First-principles data

r2SCAN+rVV10 run on ScSe(100) on top of Cu(110), fit 3 finished: work of separation = 1.58 J/m², shortest distance across = 2.54 Å, contact potential = -1.51 eV